Simulation summary

When MgAgInSn (No. 8) is calculated with DFT (PBEsol), the density of states N(E) averaged over approximately EF ± 0.2 eV is 0.351 states/eV per atom, the average electron speed at the Fermi level is 6.567 10⁵ m/s, the directionally averaged bare plasma frequency is 5.096 eV and the bulk resistivity × MFP, directional mean is 16.66 10⁻¹⁶ Ω m².

When In2SbTe (P4/mmm) is calculated with hybrid DFT (HSE06), the density of states N(E) averaged over approximately EF ± 0.2 eV is 0.288 states/eV per atom, the average electron speed at the Fermi level is 10.65 10⁵ m/s, the arithmetic mean of the Voigt and Reuss shear moduli is 26.37 GPa, the E_Hill is 67.82 GPa, the elastic stiffness coefficient c11 is 82.12 GPa and the elastic stiffness coefficient c12 is 51.39 GPa.

When TiNiIrSn (No. 119) (constrained to the TiIrRhSn lattice) is calculated with DFT (PBEsol) (remark: doubtful: the average over energy may be far from the value at the Fermi level itself, and can even change the other way), the density of states N(E) averaged over approximately EF ± 0.2 eV is 0.581 states/eV per atom, the average electron speed at the Fermi level is 1.693 10⁵ m/s and the spin polarisation of the electronic states near the Fermi level is 1.53 %.

When BaPdP (No. 194) is calculated with DFT (PBEsol) (remark: doubtful), the density of states N(E) averaged over approximately EF ± 0.2 eV is 0.643 states/eV per atom.

When bcc elemental tantalum ([110], [001] shear strain component = +2.25%) is calculated with mBEEF, the density of states N(E) averaged over approximately EF ± 0.2 eV is 1.315 states/eV per atom, the average electron speed at the Fermi level is 6.221 10⁵ m/s, the strain energy is 1.972 meV per atom and the shear stress component is 1.552 GPa.

When Ni₆Cu₂C (No. 225) is calculated with DFT (PBEsol), the density of states N(E) averaged over approximately EF ± 0.2 eV is 1.042 states/eV per atom, the arithmetic mean of the Voigt and Reuss shear moduli is 75.98 GPa, the E_Hill is 204.6 GPa, the elastic stiffness coefficient c11 is 296.1 GPa, the elastic stiffness coefficient c12 is 184.5 GPa and the elastic stiffness coefficient c44 is 93.47 GPa.

When Ti₂S (No. 164) (constrained to the Zr₂S lattice) is calculated with HSE12+SOC, the density of states N(E) averaged over approximately EF ± 0.2 eV is 0.316 states/eV per atom.

When Sc₃RhIn₂ (No. 123) is calculated with WC, the density of states N(E) averaged over approximately EF ± 0.2 eV is 0.642 states/eV per atom.

We ran DFT (PBEsol) on SrBi₂S₆ (No. 162) and found that its density of states N(E) averaged over approximately EF ± 0.2 eV is 0.470 states/eV per atom.

We ran hybrid DFT (HSE06) on SrCd₂PtPb (No. 107) and found that its density of states N(E) averaged over approximately EF ± 0.2 eV is 0.487 states/eV per atom.

We ran LDA (VWN) on PdAlO2 (R-3m) and found that its density of states N(E) averaged over approximately EF ± 0.2 eV is 0.131 states/eV per atom.

When Zr2SSeTe2 (P3m1) (at 1.5 GPa) is calculated with HSE06+D3(BJ), the density of states N(E) averaged over approximately EF ± 0.2 eV is 0.138 states/eV per atom.

We ran r²SCAN-L on Cs3AgTe (P63/m) (-0.5% uniaxial strain along [0001]) (remark: doubtful) and found that its density of states N(E) averaged over approximately EF ± 0.2 eV is 0.370 states/eV per atom.

When CdHgSe2 (R3m) is calculated with rVV10, the density of states N(E) averaged over approximately EF ± 0.2 eV is 0.252 states/eV per atom and the average electron speed at the Fermi level is 1.998 10⁵ m/s.

When Sr₂PtAl₂Ga (No. 187) is calculated with DFT-LDA, the density of states N(E) averaged over approximately EF ± 0.2 eV is 0.686 states/eV per atom.

When Ba₂Mg₃In (No. 166) (constrained to the Ba₂Mg₃Al lattice) is calculated with DFT (PBEsol), the density of states N(E) averaged over approximately EF ± 0.2 eV is 0.817 states/eV per atom.

We ran hybrid DFT (HSE06) on RuPd₂NiGe₂ (No. 115) and found that its density of states N(E) averaged over approximately EF ± 0.2 eV is 0.471 states/eV per atom.

When Rh₂ZnIn (No. 123) (+2% equibiaxial strain in (110), other strain components zero) is calculated with DFT-LDA, the density of states N(E) averaged over approximately EF ± 0.2 eV is 0.352 states/eV per atom and the average electron speed at the Fermi level is 5.678 10⁵ m/s.

When W2Cu (Fmmm) is calculated with DFT (PBEsol), the density of states N(E) averaged over approximately EF ± 0.2 eV is 0.608 states/eV per atom, the average electron speed at the Fermi level is 5.550 10⁵ m/s, the arithmetic mean of the Voigt and Reuss shear moduli is 89.35 GPa, the E_Hill is 240.6 GPa, the Poisson's ratio (Hill) is 0.347 and the isotropic aggregate VP is 4.799 km/s.

When Ca2Mg3Pd2 (C2/m) is calculated with mBEEF, the density of states N(E) averaged over approximately EF ± 0.2 eV is 0.484 states/eV per atom.

When CaNb₂Pt₂ (No. 139) is calculated with hybrid DFT (HSE06), the density of states N(E) averaged over approximately EF ± 0.2 eV is 0.605 states/eV per atom, the elastic stiffness coefficient c11 is 144.4 GPa, the elastic stiffness coefficient c12 is 116.4 GPa, the elastic stiffness coefficient c13 is 126.2 GPa, the elastic stiffness coefficient c33 is 207.0 GPa and the elastic stiffness coefficient c44 is -4.49 GPa.

When Zr₄N₃ (No. 166) is calculated with rev-vdW-DF2, the density of states N(E) averaged over approximately EF ± 0.2 eV is 0.584 states/eV per atom.

When ZrTi₂AlB (No. 123) is calculated with r²SCAN+SOC, the density of states N(E) averaged over approximately EF ± 0.2 eV is 0.574 states/eV per atom.

When RhAg₅ (No. 123) is calculated with r²SCAN+rVV10, the density of states N(E) averaged over approximately EF ± 0.2 eV is 0.555 states/eV per atom, the spin polarisation of the electronic states near the Fermi level is -41.55 % and the maximum local spin moment is 0.819 μ_B.